crystal & space group & case & functional & remark & result \\
\hline
Ge–H bond-breaking reaction between the HF2⁻ anion and the Ge model cluster GeH(GeH3)2-H with water as solvent & - & 4 further explicit waters, etchant at 1 mol/L, direct path with no adduct & PBE0-D3(BJ)/SMD//B3LYP-D4 & this method missed its lab check & Gibbs energy of the reactant complex relative to the separated reactants (25 °C) 25.5 kJ/mol; Gibbs energy of the transition state relative to the separated reactants (Ge-F forms, Ge-H breaks and H transfer, 25 °C) 133.8 kJ/mol; Gibbs energy of the product complex relative to the separated reactants (25 °C) 36.4 kJ/mol \\
α-aluminum(III) oxide & R-3c & point defect Sb_Al, net spin 1 μB at charge -3 and 0 μB at charge -4, in a metastable form at charge -4 & HSE06 & one charge is never the lowest (negative U); an unsure charge correction & mass-weighted displacement ΔQ between the charge states (-3/-4) 2.86 amu^½ Å; largest displacement of an atom between the charge states (-3/-4) 0.23 Å \\
the aqueous cleavage of the Si-H bond of Si(OSiH3)3-H (a cluster model of silicon's native oxide) by HO2⁻ (keeping its O-O bond) & - & 3 further explicit waters, etchant at 1 mol/L, associative path & LC-ωPBE-D3(BJ)/SMD//B3LYP-D4 & this method missed its lab check & Gibbs energy of the reactant complex relative to the separated reactants (25 °C) 27.2 kJ/mol; Gibbs energy of the first transition state relative to the separated reactants (Si-O forms, 25 °C) 41.1 kJ/mol; Gibbs energy of the intermediate relative to the separated reactants (adduct, 25 °C) 4.3 kJ/mol; Gibbs energy of the second transition state relative to the separated reactants (Si-H breaks and H transfer, 25 °C) 51.4 kJ/mol; Gibbs energy of the product complex relative to the separated reactants (25 °C) -60.2 kJ/mol \\
amorphous SiO2 with 4.1 OH per 100 Å² of surface & - & reaction O-H* + IMe → O* and (IMe·H)* (IMe = 1,3-dimethylimidazol-2-ylidene), 1.45 nm² cell, gas at 10 Pa & transition-state theory on ωB97M-V//r²SCAN+rVV10 & r2SCAN+rVV10 missed its lab check on sticking probabilities; no saddle was found; one patch of a glass that a learned potential made; the reference surface relaxed to a lower form; the slab has a lower form & log10 of the forward rate per site in s⁻¹, ignoring the reverse reaction (250 °C) 4.4 \\
anatase TiO2:Sb,N (1 Sb replacing Ti, 1 N replacing O, 8-formula-unit cell) & - & lowest arrangement found, stress-free, space group Cm, the ideal anatase cell's axes a ≤ b, single domain at 0 K and fixed strain & r²SCAN+rVV10 with PBEsol's Born charges and ε∞ & this method missed its lab check & permittivity between fields of ±1 MV/cm (along a) 48.0; polarization induced by 1 MV/cm (along a) 4.16 μC/cm²; energy density stored at 1 MV/cm (along a) 2.07 J/cm³ \\
zinc monoxide & - & Ga_Zn–Mg_Zn center, charge +1, atom: Mg with 4 O at 1.95 to 2.00 Å, part of the defect & PBEsol ΔSCF on r²SCAN geometries & such values missed their lab check, which had only other elements; the frozen core may make Mg's shifts 10 to 20% too large & core-level Mg 2p binding-energy shift (relative to Mg on Zn's site at charge 0) 0.54 eV \\
C_Si defect near the polar-face SiO2/4H-SiC interface & - & 0.8 Å into the 4H-SiC from interface 1, the Si face, (0001), of 4H-SiC against SiO2 & r2SCAN & one site in one model; one charge is only metastable; the same calculation in HSE06 missed its lab check & transition level above valence band of 4H-SiC (-1/-2) 2.61 eV \\
amorphous GaZnO_x (Ga/Zn = 2/1) & - & O atom (bonded to 2 Ga and 1 Zn; 3.31 Å from the defect) at an O vacancy holding one H (charge +1; as H on metal; the missing O was bonded to 3 Ga; nearest metals Ga at 1.8 Å, Ga at 2.0 Å, Ga at 2.3 Å, Ga at 3.3 Å and Zn at 3.4 Å) & r2SCAN & such values missed their lab check; a learned potential made the glass & quadrupole coupling C_Q of ¹⁷O 5.19 MHz; field-gradient asymmetry η 0.43 \\
oxidation of the Si–H bond in SiHF2-H by HO2⁻ in water & - & 3 further explicit waters, etchant at 1 mol/L, multistep oxidation & ωB97M-V/SMD//B3LYP-D4 & this method missed its lab check; probably too high, as this functional overestimates saddles with a long O-O bond & electronic energy of the fifth transition state relative to the separated reactants (H-O forms, Si-H breaks, O-O breaks and H transfer) -25.5 kJ/mol \\
In-Ga-Zn oxide (amorphous, 3:1:1 metal atomic ratio) & - & In atom (neighbours O at 2.12, 2.15, 2.15, 2.17 and 2.34 Å; nearest metal In at 3.13 Å; 2.12 Å from the defect) with the most spin in its sphere at an O vacancy (charge +1; the missing O was bonded to 3 In and 1 Zn; nearest metals In at 2.1 Å, In at 2.3 Å, Zn at 2.6 Å, In at 2.7 Å and Zn at 2.9 Å) & LAK on r²SCAN geometries & not checked against measurements; a learned potential made the glass; it may ionize in a larger cell; the isotropic part lacks core polarization; this form is never the stable one in HSE06 & isotropic ¹¹⁵In hyperfine coupling 1432 MHz; principal ¹¹⁵In hyperfine value (smallest in size) 1394 MHz; principal ¹¹⁵In hyperfine value (middle in size) 1397 MHz; principal ¹¹⁵In hyperfine value (largest in size) 1505 MHz \\
InGaZnO4 in a low-density amorphous state at 5.53 g/cm³ & - & O atom (bonded to 4 Zn; to 5 Zn without the defect; 3.62 Å from the defect) at an O vacancy (charge +2; the missing O was bonded to 1 In, 2 Ga and 1 Zn; nearest metals In at 2.4 Å, Ga at 2.5 Å, Zn at 2.5 Å, Ga at 2.7 Å and Ga at 3.3 Å) & LAK on r²SCAN geometries & such values missed their lab check; a learned potential made the glass & quadrupole coupling C_Q of ¹⁷O 1.59 MHz \\
Si–O bond cleavage in SiF3-OSi(OH)3 (a cluster model of SiO2) by NH2O⁻ in aqueous solution & - & 3 further explicit waters, etchant at 1 mol/L, associative path & r²SCAN-D4/SMD//B3LYP-D4 & this method missed its lab check & Gibbs energy barrier at 25 °C (largest rise from the reactants or any minimum reached first, even off the path) 51.4 kJ/mol; log10 of the Eyring rate per bond in s⁻¹ (25 °C, 1 mol/L of etchant) 3.8 \\
gaseous RhClBr & - & name: bromochlororhodium & PBE0-D3(BJ)//ωB97X-D3(BJ) & not checked against measurements; a ground state's spin is unsure & adiabatic ionization energy 9.81 eV \\
amorphous InGaO_x (In/Ga = 3/1) & - & O atom (neighbours In at 2.05 Å (which has 5 O), In at 2.11 Å (6 O), In at 2.15 Å (6 O)), defect-free, quenched sample 1, 1 eV broadening, energy scale calibrated to ZnO's measured peak & r²SCAN with half a core hole & not checked against measurements; a learned potential made the glass & peak cross-section of the O K-edge absorption (1st of 3 peaks) 1.49 Mb; peak cross-section of the O K-edge absorption (2nd of 3 peaks) 0.74 Mb; peak cross-section of the O K-edge absorption (3rd of 3 peaks) 0.67 Mb \\
a free-standing (010) film of 6 cation layers cut from polar orthorhombic (Pca21) HfO2 & - & polar axis c, with 4 H2O taken up on each face per 26 Å² cell & one-shot HSE06 on r²SCAN+rVV10 orbitals and geometries & not checked against measurements & energy relative to the bulk monoclinic (P21/c) phase and free H2O at 0 K -109.7 meV per cation; energy of the crystal that it was cut from relative to the bulk monoclinic (P21/c) phase 71.9 meV per cation \\
ZnO (P63mc) with Sr on 6.25% of the Zn sites (2.6×10²¹ cm⁻³) & - & periodic array of neutral dopants, at the undoped r2SCAN lattice, site symmetry 3m & r2SCAN & not checked against measurements & mean nearest-neighbor distance of Sr 2.272 Å; shortest nearest-neighbor distance of Sr 2.255 Å; longest nearest-neighbor distance of Sr 2.322 Å; displacement of Sr from the lattice site 0.18 Å; mean nearest-neighbor distance of the replaced atom in the undoped host 1.973 Å \\
dissociation of adsorbed SiH2Br2 into adsorbed SiHBr2 and H on Mo(110) & - & - & harmonic transition-state theory on optB88-vdW//rev-vdW-DF2 & the same calculation in rev-vdW-DF2 missed its lab check on barriers; it probably has a faster way to split; the saddle is mainly another motion than the bond's breaking; further bonds break past the saddle & log10 of the forward rate constant in s⁻¹ (200 °C) 12.2; log10 of the forward rate constant in s⁻¹ (300 °C) 12.3; log10 of the forward rate constant in s⁻¹ (400 °C) 12.4; log10 of the backward rate constant in s⁻¹ (300 °C, per site at unit coverages) 11.8; log10 of the reaction probability per collision from the gas (300 °C) 0.0 \\
gaseous Hf(OiPr)2 & - & name: diisopropoxohafnium & B2GP-PLYP-D3(BJ)//ωB97X-D3(BJ) & not checked against measurements & vertical ionization energy 6.34 eV; adiabatic ionization energy 5.93 eV; adiabatic electron affinity 0.11 eV; anion vertical detachment energy 0.34 eV \\
an O vacancy near the interface of amorphous Al2O3 on amorphous InGaZnO4 & - & 1.2 Å into the amorphous Al2O3 from interface 1, total charge +2, reaction: H in the O vacancy + H on a nearby anion → the vacancy + H2 & r²SCAN + harmonic transition-state theory & one path at one site in one model; may include a change elsewhere in the stack; only H's modes are counted, with one too many at the saddle; no tunnelling; not checked against measurements & kinetic isotope effect on the forward rate, hydrogen over deuterium (at 125 °C) 2.1; kinetic isotope effect on the forward rate, hydrogen over deuterium (at 400 °C) 1.4; kinetic isotope effect on the reverse rate, hydrogen over deuterium (at 125 °C) 1.1; kinetic isotope effect on the reverse rate, hydrogen over deuterium (at 400 °C) 1.1 \\
wz-AlN with a cation-site In concentration of 16.7% & - & (0001) film at +2% biaxial strain, one quasi-random Al40In8N48 cell & r²SCAN+rVV10 & - & mean Born effective charge of Al (perpendicular to c) 2.57 e; mean Born effective charge of Al (along c) 2.71 e; mean Born effective charge of In (perpendicular to c) 2.66 e; mean Born effective charge of In (along c) 2.95 e; mean Born effective charge of N (perpendicular to c) -2.58 e; mean Born effective charge of N (along c) -2.75 e \\
an adatom of Bi on free-standing monolayer phosphorene & - & - & rev-vdW-DF2 & not checked against measurements & binding energy of the free neutral atom to the sheet (positive if bound) 1.04 eV \\
C54-titanium disilicide & - & Pd_Ti–v_Ti center, in the lowest form on its migration path & RPBE & a rival form or path lies close; not checked against measurements & lowest principal value of the elastic dipole (positive if it expands the crystal) -8.4 eV; middle principal value of the elastic dipole (positive if it expands the crystal) -3.4 eV; highest principal value of the elastic dipole (positive if it expands the crystal) 0.1 eV \\
the reaction NH2NH* → NHNH* + H* on Hf/N-terminated HfN(100) & - & - & optB88-vdW//rev-vdW-DF2 & not checked against measurements; the program warned about an electronic state & reaction energy (each species adsorbed separately) -0.43 eV \\
gaseous Ta(NEtMe) & - & name: (ethylmethylamido)tantalum & ωB97M-V//ωB97X-D3(BJ) & not checked against measurements; not a one-electron transition, so may not be a spectrum's first strong band & vertical ionization energy 6.68 eV \\
the gas-phase ion-pair formation e⁻ + MoEtCl3 → MoCl3⁻ + C2H5⁺ + e⁻ & - & - & PBE0-D3(BJ)//ωB97X-D3(BJ) & not checked against measurements & thermochemical threshold energy at 0 K 7.94 eV \\
the reaction Ru(C6H6)* → Ru* + C6H6* on Al-terminated RuAl(100) & - & - & RPBE//rev-vdW-DF2 & this method puts whole depositions too far uphill & reaction energy (each species adsorbed separately) 1.22 eV \\
P42/nmc-phase ZrO2 with 3.12% O-site vacancies left uncompensated & - & clamped to the polar phase's (111) plane at 0% biaxial strain, in its own lowest orientation, Zr32O62 cell & PBEsol & the same calculation in r2SCAN+rVV10 missed its lab check & mean static permittivity (at fixed strain) 51.4; static permittivity normal to the film (at fixed strain, with its fourfold axis at about 55° to the film's normal) 53.6; lowest principal static permittivity (at fixed strain) 19.9; middle principal static permittivity (at fixed strain) 62.0; highest principal static permittivity (at fixed strain) 72.3 \\
gas-phase dissociative electron attachment e⁻ + tBuNHNH2 → NHtBu⁻ + NH2 & - & parent molecule: tert-butylhydrazine & r²SCAN-D4//ωB97X-D3(BJ) & not checked against measurements & thermochemical threshold energy at 0 K 1.75 eV \\
isolated Kr⁰–W⁰ atom pair & - & lowest electronic state found & scalar-relativistic r²SCAN & - & energy of the next electron configuration found above the lowest (2 Å apart) 0.36 eV; energy of the next electron configuration found above the lowest (2.2 Å apart) 0.15 eV; energy of the next electron configuration found above the lowest (2.4 Å apart) 0.50 eV; energy of the next electron configuration found above the lowest (2.6 Å apart) 0.69 eV; energy of the next electron configuration found above the lowest (2.8 Å apart) 0.77 eV; energy of the next electron configuration found above the lowest (3 Å apart) 0.77 eV \\
monoclinic HfO2 (space group P21/c) in which aluminum substitutes for 12.5% of the cations, filling one by one consecutive cation layers normal to b of the polar phase, and 3.12% of the oxygen sites are left empty to compensate & - & stress-free, Hf28Al4O62 cell & LDA & - & mean static permittivity (at fixed strain) 16.6; lowest principal static permittivity (at fixed strain) 14.3; middle principal static permittivity (at fixed strain) 17.2; highest principal static permittivity (at fixed strain) 18.2 \\
gallium monoarsenide & - & Sn_Ga–v_Ga center, charge -2, atom: Sn with 4 As at 2.59 to 2.63 Å, part of the defect & HSE06 ΔSCF on r²SCAN geometries & such values missed their lab check, which had only other elements; one k-point can split like atoms by about 0.3 eV & core-level Sn 3d binding-energy shift (relative to Sn on Ga's site at charge +1) -0.85 eV \\
amorphous Si3N4 & - & reaction Si-N + H2 → Si-H + H-N of one molecule with one Si-N bond, at one 1.74 Å bond picked as typical, with the attacked Si bonded to 4 N, and the leaving N to 3 Si at angles of 109° and 130° to the bond, in the product & r²SCAN+rVV10 & a learned potential made the glass; the attacked bond doesn't fully break & distance from the attacked Si to the leaving N 1.93 Å; distance from the attacked Si to the molecule's attacking H 1.52 Å; distance from the molecule's attacking H to the transferred H 1.96 Å; distance from the leaving N to the transferred H 1.03 Å \\